Relaxed structures from a DFT study of an O vacancy near the interface of amorphous La2O3 on amorphous HfO2

They can include metastable forms and reference structures, such as a clean host or a free molecule. Learned potentials proposed many of the starting structures, and made any amorphous part.

A periodic cell (Hf40La36O133, charge -1, net moment 1 μB), relaxed in HSE06:
209
Lattice="11 0 0 0 11 0 0 0 24.8596" pbc="T T T"
La 1.994 9.167 0.083
La 1.176 4.658 0.29
O 4.433 6.14 0.332
Hf 9.668 7.104 0.327
O 8.281 2.139 0.381
O 0.577 7.398 0.844
La 7.575 10.51 0.881
O 0.744 10.833 0.888
La 4.396 1.91 1.109
O 8.86 8.501 1.444
O 0.307 2.991 1.512
La 7.612 4.344 1.463
O 5.918 8.589 1.551
O 9.53 5.612 1.7
O 2.902 8.54 2.056
O 6.038 0.571 2.286
O 3.811 3.74 2.41
La 4.036 5.942 2.832
La 0.8 0.779 2.98
O 6.395 5.707 3.049
O 3.283 0.795 3.172
La 4.579 9.748 3.216
La 0.798 7.948 3.282
La 7.718 7.689 3.408
O 9.545 0.184 3.46
O 8.176 3.483 3.542
La 10.649 4.248 3.677
O 1.588 5.857 3.688
La 7.603 1.248 3.993
O 1.033 2.574 4.536
O 9.752 7.843 4.459
O 6.602 9.349 4.499
O 1.112 9.977 4.456
La 3.514 2.734 4.556
O 4.284 4.942 5.035
O 3.878 8.235 5.035
La 6.599 4.531 5.247
O 5.82 2.279 5.263
La 9.895 10.062 5.669
O 7.337 6.651 5.814
O 10.1 4.369 5.857
O 8.432 0.845 6.167
La 2.669 10.431 6.203
La 2.63 6.399 6.341
La 5.71 8.258 6.535
La 9.624 6.551 6.617
O 0.692 7.612 6.55
O 2.877 1.935 6.754
La 0.566 2.634 6.91
O 5.082 10.478 7.115
O 0.596 10.853 7.14
La 6.573 1.25 7.404
O 1.724 4.536 7.65
O 9.135 8.811 7.659
O 3.039 8.746 7.838
O 4.318 5.867 7.903
O 6.472 3.541 7.975
La 3.924 3.52 8.296
La 0.644 8.864 8.535
O 9.64 5.939 8.897
O 5.907 8.199 9.081
O 0.501 2.381 9.318
La 4.337 10.011 9.356
O 7.455 0.304 9.511
O 4.467 1.388 9.586
La 7.734 4.819 9.579
La 8.045 9.021 9.671
La 0.577 4.934 9.91
La 3.964 6.682 9.971
O 1.696 7.118 10.008
O 2.08 10.358 10.019
La 9.715 1.04 10.227
O 2.885 4.063 10.372
O 10.237 9.658 10.373
O 9.157 3.415 10.587
La 2.137 1.464 10.729
O 5.903 4.116 11.129
La 6.122 1.821 11.327
O 3.911 8.626 11.542
O 7.794 6.042 11.682
La 1.31 8.888 11.763
O 8.346 1.227 12.149
O 0.091 1.379 12.217
O 4.421 5.944 12.311
O 7.656 9.591 12.312
O 3.847 1.713 12.385
O 0.92 4.69 12.406
O 10.786 7.151 12.353
La 3.146 3.981 12.766
Hf 6.371 5.202 12.813
La 9.621 3.258 12.911
La 8.676 7.719 13.071
O 2.043 10.767 13.208
Hf 4.228 7.751 13.309
O 7.208 3.373 13.357
O 2.224 7.515 13.542
Hf 8.037 0.008 13.642
O 6.024 0.82 13.6
O 6.219 7.245 13.652
Hf 0.728 6.205 13.807
Hf 3.874 0.418 14.012
Hf 0.418 0.604 14.145
O 9.89 9.913 14.091
O 5.182 4.405 14.44
O 4.407 9.479 14.408
O 9.573 1.524 14.552
O 1.308 2.318 14.63
O 10.587 4.604 14.722
O 7.928 5.897 14.746
O 2.367 5.079 14.866
Hf 6.293 2.537 14.978
O 10.322 7.281 15.022
O 4.197 2.03 15.089
O 7.678 9.049 15.389
O 4.421 7.1 15.452
O 7.471 0.824 15.67
Hf 6.578 7.178 15.703
O 2.699 10.889 15.895
Hf 1.11 3.753 15.987
Hf 9.721 8.979 16.042
O 8.061 3.375 16.061
Hf 4.104 4.981 16.089
Hf 9.369 5.482 16.133
O 10.975 0.012 16.184
Hf 3.936 9.112 16.403
O 5.096 0.057 16.483
Hf 9.256 1.484 16.684
O 2.906 3.477 16.842
O 5.456 3.072 16.891
O 0.396 5.665 16.913
O 6.01 5.621 16.992
O 8.647 7.22 17.009
Hf 6.815 10.306 17.022
O 5.772 8.507 17.14
Hf 3.768 1.58 17.164
O 10.7 2.89 17.179
O 2.219 8.361 17.179
O 8.813 10.459 17.428
Hf 1.445 10.345 17.553
O 3.451 6.028 17.735
O 10.83 8.963 17.732
Hf 7.104 3.724 17.93
O 8.787 4.897 18.042
O 1.86 1.38 18.052
O 7.899 1.838 18.211
O 3.478 10.287 18.249
Hf 1.488 6.569 18.348
Hf 5.141 6.056 18.913
O 1.443 4.489 19.019
O 6.208 10.308 18.973
O 10.104 1.029 19.14
O 4.597 1.696 19.145
Hf 0.57 2.613 19.184
Hf 8.877 6.511 19.185
O 8.468 8.484 19.221
Hf 9.85 9.987 19.318
O 0.921 10.302 19.564
O 10.833 6.942 19.651
O 7.043 3.311 19.945
O 4.404 4.554 19.946
Hf 4.433 10.791 19.927
O 4.897 7.634 20.149
Hf 6.671 8.608 20.111
O 2.502 6.682 20.221
O 9.935 3.249 20.335
Hf 8.43 1.804 20.37
Hf 5.25 2.815 20.812
O 8.453 10.702 20.789
O 1.715 2.595 20.861
Hf 2.435 4.659 20.851
O 3.132 9.531 21.04
O 10.35 9.092 21.238
O 9.056 5.821 21.287
O 5.635 9.886 21.371
O 0.614 5.142 21.518
Hf 1.236 9.897 21.468
O 4.061 1.004 21.649
O 6.648 1.597 21.707
Hf 3.605 7.58 21.805
O 7.526 7.907 21.761
Hf 10.851 6.977 21.904
O 3.727 3.456 22.079
Hf 10.087 4.002 22.283
O 6.121 4.189 22.346
O 9.056 2.156 22.426
Hf 7.357 5.913 22.508
O 1.521 8.12 22.492
Hf 8.572 9.507 22.522
O 2.983 5.799 22.629
O 1.111 0.383 22.698
O 5.377 6.62 22.748
Hf 2.469 1.982 22.837
Hf 5.014 10.699 23.108
O 9.676 7.996 23.325
O 0.621 3.072 23.383
O 8.389 4.363 23.449
Hf 7.243 2.535 23.507
Hf 4.508 4.739 23.643
O 4.118 8.815 23.636
O 10.62 5.702 23.672
O 6.704 9.413 23.797
O 9.095 10.668 23.965
O 3.39 0.559 24.136
O 6.061 0.945 24.248
O 3.055 3.362 24.416
O 7.424 6.612 24.462
La 10.464 1.387 24.584
Hf 5.675 7.72 24.636
O 5.854 3.595 24.81

A periodic cell (Hf40La36O133, charge -1, net moment 1 μB), relaxed in HSE06:
209
Lattice="11 0 0 0 11 0 0 0 24.8596" pbc="T T T"
La 1.966 9.151 0.119
O 8.243 2.157 0.318
La 1.201 4.669 0.295
Hf 9.643 7.086 0.339
O 4.421 6.094 0.382
O 0.548 7.386 0.882
La 7.568 10.495 0.852
O 0.728 10.843 0.895
La 4.395 1.91 1.105
La 7.586 4.324 1.444
O 8.838 8.508 1.437
O 0.292 2.999 1.518
O 5.899 8.537 1.609
O 9.476 5.622 1.736
O 2.892 8.514 2.088
O 6.027 0.561 2.223
O 3.846 3.718 2.423
La 4.038 5.943 2.858
La 0.8 0.775 2.985
O 6.395 5.687 3.067
O 3.287 0.792 3.172
La 4.569 9.734 3.223
La 0.801 7.923 3.315
La 7.713 7.678 3.4
O 9.549 0.189 3.472
O 8.158 3.441 3.523
La 10.626 4.229 3.666
O 1.587 5.826 3.692
La 7.583 1.211 3.988
O 1.028 2.569 4.543
O 9.743 7.846 4.469
O 6.608 9.364 4.498
O 1.119 9.973 4.463
La 3.509 2.733 4.56
O 3.898 8.196 5.027
O 4.288 4.927 5.058
La 6.615 4.515 5.227
O 5.819 2.263 5.266
La 9.895 10.059 5.667
O 7.337 6.639 5.817
O 10.07 4.357 5.852
O 8.427 0.835 6.163
La 2.668 10.445 6.207
La 2.64 6.395 6.36
O 0.693 7.597 6.545
La 5.722 8.253 6.528
La 9.622 6.54 6.619
O 2.872 1.93 6.766
La 0.556 2.64 6.91
O 5.088 10.469 7.117
O 0.6 10.847 7.144
La 6.575 1.244 7.404
O 1.716 4.532 7.661
O 9.143 8.804 7.662
O 3.034 8.747 7.824
O 4.316 5.854 7.929
O 6.473 3.521 8.009
La 3.932 3.513 8.3
La 0.647 8.859 8.529
O 9.646 5.919 8.903
O 5.915 8.189 9.084
O 0.482 2.385 9.321
La 4.34 9.996 9.351
O 7.459 0.315 9.521
O 4.471 1.376 9.58
La 7.734 4.815 9.589
La 8.048 9.035 9.665
La 0.588 4.927 9.921
La 3.981 6.661 9.996
O 1.715 7.112 10.012
O 2.088 10.352 10.016
La 9.716 1.052 10.259
O 2.881 4.017 10.387
O 10.247 9.658 10.378
O 9.135 3.412 10.637
La 2.148 1.473 10.706
O 5.876 4.131 11.123
La 6.131 1.824 11.311
O 3.937 8.617 11.549
O 7.783 6.026 11.701
La 1.313 8.893 11.753
O 8.343 1.214 12.175
O 0.097 1.42 12.233
O 4.404 5.928 12.346
O 10.792 7.141 12.339
O 7.666 9.572 12.288
O 3.861 1.69 12.369
O 0.955 4.691 12.416
La 3.15 3.94 12.812
Hf 6.347 5.192 12.822
La 9.579 3.273 12.964
La 8.683 7.703 13.05
O 2.041 10.773 13.195
O 7.157 3.349 13.319
Hf 4.237 7.749 13.319
O 2.234 7.541 13.539
O 6.016 0.784 13.603
Hf 8.027 10.965 13.648
O 6.229 7.231 13.677
Hf 0.765 6.208 13.783
Hf 3.866 0.395 13.998
Hf 0.427 0.627 14.13
O 9.922 9.934 14.054
O 4.395 9.468 14.417
O 5.195 4.421 14.502
O 9.577 1.51 14.561
O 1.303 2.349 14.642
O 10.61 4.66 14.74
O 7.985 5.894 14.763
Hf 6.253 2.486 14.935
O 2.377 5.108 14.879
O 10.393 7.35 15.022
O 4.154 2.027 15.05
O 7.673 9.133 15.286
O 4.415 7.093 15.472
O 7.472 0.819 15.699
Hf 6.633 7.185 15.717
O 2.684 10.879 15.893
O 8.089 3.256 15.957
Hf 1.116 3.781 16.004
Hf 9.712 9.051 16.005
Hf 4.087 5.078 16.131
Hf 9.501 5.712 16.142
O 10.958 0.054 16.185
Hf 3.933 9.118 16.419
O 5.089 0.07 16.467
Hf 9.287 1.469 16.663
O 5.503 2.979 16.854
O 2.927 3.517 16.853
O 0.467 5.708 16.933
O 8.588 7.393 16.885
O 6.047 5.597 17.047
Hf 6.807 10.294 17.002
Hf 3.775 1.592 17.148
O 5.782 8.529 17.069
O 10.707 2.891 17.189
O 2.235 8.377 17.232
O 8.792 10.492 17.465
Hf 1.458 10.367 17.565
Hf 7.19 3.706 17.708
O 10.83 8.993 17.683
O 3.53 6.077 17.856
O 1.87 1.399 18.05
O 8.777 5.013 17.952
O 3.498 10.336 18.271
O 7.989 2.012 18.395
Hf 1.522 6.597 18.432
Hf 5.304 5.995 19.024
O 6.223 10.285 18.954
O 4.582 1.762 19.126
O 1.431 4.518 19.055
O 10.226 0.951 19.154
Hf 0.601 2.632 19.178
Hf 8.78 6.451 19.342
O 8.479 8.443 19.311
Hf 9.91 9.879 19.324
O 6.429 4.219 19.483
O 10.77 6.988 19.64
O 0.991 10.179 19.572
Hf 4.493 10.855 19.942
O 4.172 4.756 20.108
Hf 6.634 8.535 20.112
O 4.807 7.607 20.192
O 9.947 3.26 20.34
Hf 8.633 1.687 20.405
O 2.303 6.769 20.372
Hf 5.174 3.031 20.696
O 8.553 10.705 20.824
O 1.712 2.59 20.869
Hf 2.34 4.657 20.951
O 3.222 9.603 21.184
O 6.817 1.994 21.276
O 9.062 5.825 21.338
O 10.388 9.093 21.277
O 5.735 9.972 21.365
O 0.514 5.151 21.51
Hf 1.284 9.908 21.502
O 4.138 1.055 21.664
O 7.479 7.945 21.845
Hf 10.886 7.004 21.902
Hf 3.563 7.548 21.867
O 3.702 3.459 22.102
Hf 10.076 4.012 22.336
O 6.082 4.214 22.322
O 9.105 2.113 22.459
Hf 7.316 5.949 22.468
Hf 8.592 9.482 22.526
O 1.513 8.172 22.583
O 1.097 0.415 22.688
O 2.887 5.782 22.739
O 5.309 6.605 22.787
Hf 2.501 1.96 22.859
Hf 4.949 10.606 23.09
O 9.675 7.964 23.326
Hf 7.232 2.569 23.42
O 0.636 3.089 23.39
O 8.355 4.369 23.418
Hf 4.494 4.733 23.66
O 10.624 5.679 23.715
O 4.08 8.753 23.69
O 6.638 9.394 23.859
O 6.087 0.962 23.987
O 9.102 10.638 23.979
O 3.373 0.525 24.152
O 3.057 3.325 24.44
O 7.397 6.601 24.486
La 10.452 1.397 24.587
Hf 5.66 7.685 24.685
O 5.848 3.572 24.778

A periodic cell (Hf40La36O133, charge -2), relaxed in HSE06:
209
Lattice="11 0 0 0 11 0 0 0 24.8596" pbc="T T T"
La 2.01 9.165 0.063
La 1.154 4.643 0.297
O 4.421 6.144 0.337
Hf 9.676 7.09 0.301
O 8.279 2.11 0.404
O 0.581 7.403 0.818
La 7.572 10.496 0.877
O 0.761 10.82 0.898
La 4.394 1.899 1.114
O 8.874 8.482 1.44
O 0.299 2.962 1.534
La 7.623 4.341 1.453
O 5.924 8.594 1.543
O 9.554 5.596 1.684
O 2.909 8.53 2.051
O 6.037 0.558 2.309
O 3.816 3.73 2.425
La 4.03 5.936 2.826
La 0.805 0.777 2.983
O 6.397 5.705 3.044
O 3.282 0.782 3.199
La 0.785 7.947 3.246
La 4.584 9.739 3.217
La 7.725 7.681 3.399
O 9.548 0.176 3.457
O 8.183 3.488 3.542
O 1.578 5.853 3.643
La 10.654 4.239 3.679
La 7.607 1.25 3.987
O 1.108 9.959 4.449
O 1.04 2.568 4.547
O 9.756 7.83 4.456
O 6.616 9.339 4.497
La 3.519 2.733 4.568
O 4.28 4.946 5.038
O 3.893 8.231 5.039
La 6.598 4.535 5.244
O 5.827 2.284 5.261
La 9.895 10.054 5.663
O 7.341 6.648 5.814
O 10.107 4.363 5.863
O 8.429 0.839 6.158
La 2.67 10.438 6.191
La 2.644 6.411 6.361
La 5.726 8.268 6.535
La 9.629 6.543 6.623
O 0.692 7.598 6.566
O 2.885 1.933 6.764
La 0.576 2.637 6.924
O 5.087 10.487 7.109
O 0.596 10.856 7.128
La 6.578 1.258 7.407
O 1.74 4.534 7.65
O 9.133 8.809 7.652
O 3.027 8.769 7.823
O 4.324 5.876 7.915
O 6.474 3.549 7.972
La 3.927 3.524 8.315
La 0.644 8.871 8.536
O 9.652 5.936 8.899
O 5.904 8.219 9.071
O 0.513 2.387 9.331
La 4.328 10.02 9.353
O 7.478 0.319 9.496
O 4.473 1.392 9.597
La 7.737 4.828 9.59
La 8.039 9.037 9.67
La 0.585 4.942 9.935
La 3.976 6.673 9.997
O 1.71 7.126 10.002
O 2.076 10.374 10.022
La 9.721 1.049 10.249
O 2.902 4.081 10.384
O 10.238 9.658 10.372
O 9.175 3.441 10.606
La 2.145 1.475 10.763
O 5.922 4.133 11.143
La 6.13 1.844 11.352
O 3.912 8.627 11.53
O 7.753 6.109 11.636
La 1.313 8.902 11.766
O 8.342 1.24 12.15
O 0.1 1.388 12.221
O 4.433 5.954 12.331
O 10.796 7.139 12.326
O 7.674 9.618 12.28
O 3.864 1.741 12.402
O 0.941 4.689 12.41
La 3.17 3.992 12.815
Hf 6.391 5.238 12.843
La 9.623 3.26 12.932
La 8.689 7.74 13.026
O 2.067 10.804 13.185
Hf 4.229 7.77 13.313
O 7.205 3.386 13.356
O 2.22 7.533 13.532
O 6.029 0.83 13.611
O 6.219 7.295 13.646
Hf 8.03 0.01 13.655
Hf 0.736 6.208 13.801
Hf 3.898 0.449 14.04
O 9.928 9.917 14.068
Hf 0.448 0.614 14.153
O 4.396 9.499 14.394
O 9.569 1.506 14.526
O 5.195 4.452 14.473
O 1.292 2.349 14.64
O 7.916 5.88 14.639
O 10.592 4.612 14.718
O 2.365 5.106 14.876
Hf 6.3 2.592 15.009
O 10.324 7.287 14.989
O 4.206 2.081 15.097
O 7.658 9.175 15.29
O 4.395 7.129 15.448
O 7.464 0.884 15.68
Hf 6.614 7.21 15.693
O 2.678 10.912 15.869
O 8.095 3.417 16.044
Hf 1.11 3.786 16.019
Hf 9.685 8.986 16.004
Hf 4.095 5.067 16.135
Hf 9.354 5.534 16.083
O 10.967 0.051 16.186
O 5.074 0.091 16.447
Hf 3.928 9.114 16.389
Hf 9.279 1.49 16.647
O 2.918 3.502 16.849
O 8.514 7.292 16.816
O 5.506 3.082 16.946
O 0.397 5.672 16.894
O 6.02 5.661 16.981
Hf 6.804 10.352 16.995
O 2.203 8.371 17.142
O 5.789 8.552 17.085
Hf 3.769 1.614 17.175
O 10.729 2.859 17.203
O 8.807 10.468 17.419
Hf 1.441 10.336 17.532
O 10.81 8.944 17.675
O 3.46 6.06 17.79
Hf 7.176 3.742 17.965
O 8.857 4.957 17.977
O 1.867 1.368 18.077
O 8.023 1.864 18.217
O 3.48 10.268 18.221
Hf 1.448 6.564 18.375
O 6.192 10.337 18.945
O 1.436 4.485 19.022
Hf 5.271 6.056 18.953
O 4.564 1.685 19.15
Hf 0.557 2.595 19.205
O 8.484 8.421 19.191
O 10.151 0.96 19.28
Hf 8.664 6.403 19.314
Hf 9.857 9.903 19.3
O 0.939 10.193 19.53
O 10.784 6.904 19.668
Hf 4.404 10.772 19.915
O 7.026 3.137 19.959
O 4.433 4.554 19.962
O 4.88 7.644 20.149
Hf 6.679 8.63 20.071
O 9.917 3.23 20.348
O 2.434 6.697 20.264
Hf 8.452 1.726 20.392
Hf 5.236 2.785 20.818
Hf 2.451 4.66 20.839
O 8.392 10.622 20.773
O 1.716 2.593 20.869
O 3.108 9.52 21.028
O 10.342 9.089 21.237
O 9.036 5.763 21.323
O 5.597 9.878 21.356
O 0.614 5.094 21.53
Hf 1.22 9.889 21.462
O 4.014 0.991 21.632
O 7.522 7.862 21.719
O 6.568 1.527 21.812
Hf 10.877 6.946 21.846
Hf 3.607 7.592 21.785
O 3.719 3.45 22.094
Hf 10.073 3.978 22.3
O 9.029 2.127 22.438
O 6.122 4.166 22.362
Hf 7.341 5.889 22.536
O 1.505 8.128 22.503
Hf 8.557 9.46 22.514
O 2.991 5.8 22.624
O 1.105 0.373 22.704
Hf 2.454 1.978 22.838
O 5.378 6.61 22.763
Hf 5.038 10.736 23.083
O 9.66 7.934 23.285
O 0.602 3.04 23.4
Hf 7.221 2.517 23.532
O 8.379 4.337 23.492
Hf 4.492 4.734 23.644
O 4.128 8.835 23.625
O 10.623 5.664 23.679
O 6.714 9.4 23.777
O 9.108 10.62 23.962
O 3.402 0.572 24.13
O 6.06 0.921 24.319
O 3.041 3.366 24.431
O 7.413 6.604 24.483
La 10.454 1.352 24.59
Hf 5.662 7.723 24.627
O 5.841 3.585 24.829

A periodic cell (Hf40La36O133, charge -2), relaxed in HSE06:
209
Lattice="11 0 0 0 11 0 0 0 24.8596" pbc="T T T"
La 2.043 9.181 0.076
La 1.271 4.704 0.16
O 4.477 6.124 0.312
Hf 9.711 7.123 0.288
O 8.293 2.113 0.371
O 0.613 7.395 0.831
La 7.606 10.543 0.847
O 0.777 10.851 0.889
La 4.402 1.923 1.054
La 7.632 4.371 1.378
O 8.914 8.541 1.405
O 0.348 3.048 1.46
O 5.956 8.593 1.546
O 9.494 5.692 1.726
O 2.951 8.492 2.076
O 6.05 0.59 2.276
O 3.791 3.749 2.365
La 4.024 5.966 2.784
La 0.824 0.798 2.969
O 6.407 5.727 2.997
O 3.302 0.796 3.186
La 4.614 9.756 3.202
La 7.766 7.704 3.34
La 0.806 7.963 3.252
O 9.571 0.215 3.463
O 8.173 3.489 3.47
La 10.685 4.276 3.602
O 1.6 5.885 3.685
La 7.621 1.263 3.978
O 1.127 9.985 4.439
O 1.063 2.608 4.505
La 3.537 2.757 4.534
O 9.767 7.866 4.451
O 6.652 9.362 4.481
O 4.303 4.983 4.986
La 6.632 4.574 5.1
O 3.921 8.285 5.059
O 5.857 2.328 5.279
La 9.909 10.067 5.657
O 10.088 4.373 5.793
O 7.359 6.646 5.782
O 8.459 0.865 6.163
La 2.694 10.432 6.186
La 2.663 6.413 6.36
La 5.775 8.285 6.507
La 9.639 6.537 6.606
O 0.707 7.591 6.56
O 2.887 1.946 6.722
La 0.565 2.659 6.871
O 5.1 10.475 7.126
O 0.622 10.834 7.127
La 6.595 1.245 7.408
O 1.697 4.537 7.635
O 9.13 8.809 7.64
O 3.034 8.737 7.831
O 4.298 5.805 7.956
O 6.434 3.423 8.227
La 3.905 3.486 8.323
La 0.657 8.868 8.53
O 9.612 5.935 8.892
O 5.935 8.17 9.081
O 0.501 2.367 9.293
La 4.341 9.952 9.362
O 7.463 0.286 9.505
O 4.402 1.334 9.619
La 7.706 4.841 9.649
La 8.063 9.018 9.669
La 0.538 4.905 9.933
La 3.936 6.607 10.036
O 1.683 7.097 10.028
O 2.094 10.312 10.038
La 9.698 1.074 10.229
O 2.861 4.062 10.406
O 10.243 9.704 10.354
O 9.219 3.478 10.607
La 2.127 1.429 10.728
O 5.883 4.111 11.209
La 6.063 1.832 11.313
O 3.914 8.568 11.571
O 7.769 6.01 11.766
La 1.287 8.861 11.776
O 8.315 1.263 12.143
O 0.067 1.421 12.228
O 7.637 9.592 12.322
O 3.812 1.712 12.388
O 4.388 5.905 12.386
O 10.736 7.155 12.373
O 0.881 4.701 12.453
La 9.595 3.296 12.938
La 3.084 3.957 12.851
Hf 6.344 5.179 12.917
La 8.624 7.712 13.132
O 2.006 10.774 13.196
O 7.178 3.356 13.426
Hf 4.204 7.716 13.357
Hf 8.018 0.032 13.622
O 5.989 0.794 13.595
O 2.19 7.515 13.566
O 6.194 7.211 13.751
Hf 0.669 6.232 13.861
Hf 3.841 0.391 14.005
O 9.873 9.971 14.046
Hf 0.389 0.639 14.138
O 4.377 9.459 14.413
O 5.121 4.397 14.536
O 9.574 1.569 14.596
O 1.303 2.349 14.648
O 10.544 4.609 14.768
O 7.903 5.809 14.779
O 2.305 5.129 14.932
Hf 6.234 2.48 15.005
O 10.313 7.369 15.02
O 4.141 2.006 15.064
O 7.722 8.998 15.427
O 4.377 7.091 15.525
O 7.473 0.807 15.659
Hf 6.605 7.108 15.821
O 2.699 10.887 15.891
Hf 1.105 3.773 16.011
Hf 9.759 9.048 15.992
O 8.016 3.37 16.162
Hf 4.075 5.054 16.183
Hf 9.234 5.256 16.234
O 10.983 10.937 16.154
Hf 3.937 9.112 16.412
O 5.098 0.033 16.466
Hf 9.206 1.512 16.752
O 5.458 2.892 16.877
O 2.914 3.501 16.866
O 0.269 5.683 16.952
O 8.494 7.018 17.045
Hf 6.82 10.297 17.042
O 5.931 5.56 17.088
O 2.187 8.384 17.146
O 5.777 8.515 17.14
Hf 3.768 1.554 17.158
O 10.642 2.958 17.176
O 8.827 10.448 17.41
Hf 1.438 10.345 17.554
O 10.832 8.876 17.732
O 3.321 6.12 17.864
O 1.834 1.393 18.004
Hf 6.927 3.633 18.079
O 7.789 1.76 18.235
O 8.632 4.781 18.185
O 3.461 10.286 18.248
Hf 1.296 6.703 18.317
O 10.099 1.02 19.017
O 1.438 4.55 19.017
O 6.202 10.311 18.972
Hf 4.872 6.132 19.138
O 4.604 1.628 19.15
Hf 0.607 2.646 19.175
Hf 8.738 6.477 19.189
O 8.377 8.487 19.155
O 5.174 4.189 19.269
Hf 9.831 9.95 19.29
O 10.635 6.893 19.58
O 0.908 10.298 19.554
Hf 4.428 10.765 19.941
O 7.26 3.304 20.071
O 4.723 7.896 20.08
Hf 6.623 8.622 20.127
Hf 8.513 1.766 20.397
O 10.027 3.172 20.373
O 1.955 6.994 20.418
O 1.783 2.595 20.794
Hf 5.342 2.803 20.787
Hf 2.391 4.792 20.829
O 8.512 10.679 20.785
O 10.364 9.046 21.175
O 3.14 9.629 21.173
O 9.032 5.771 21.296
O 5.7 9.949 21.382
O 0.562 5.109 21.479
Hf 1.227 9.92 21.484
O 4.121 1.063 21.659
O 6.699 1.571 21.705
O 7.529 7.904 21.741
Hf 10.962 6.993 21.805
Hf 3.513 7.517 21.774
O 3.764 3.593 21.869
Hf 10.063 4.023 22.3
O 6.152 4.187 22.31
O 9.079 2.157 22.451
Hf 7.371 5.919 22.505
Hf 8.6 9.478 22.522
O 1.103 0.461 22.645
O 1.473 8.234 22.642
Hf 2.51 2.013 22.723
O 5.371 6.617 22.721
O 2.83 5.815 22.792
Hf 5.006 10.683 23.11
O 0.65 3.101 23.335
O 9.703 7.97 23.271
Hf 7.252 2.52 23.499
O 8.379 4.359 23.505
Hf 4.52 4.775 23.551
O 10.646 5.695 23.664
O 4.16 8.821 23.682
O 6.748 9.412 23.792
O 9.151 10.665 23.942
O 3.378 0.553 24.106
O 6.058 0.938 24.247
O 3.123 3.333 24.275
O 7.447 6.628 24.453
La 10.514 1.411 24.558
Hf 5.69 7.725 24.628
O 5.851 3.601 24.763
